First-principles data

With HSE, we obtain for Rb2ZnTe2 [Ibam, no. 72] a theoretical least direct gap of 2.90 eV. Calculations on Li5NiOF5 [P4/mmm, no. 123] with r²SCAN yield a volume of 8 Å³ per atom.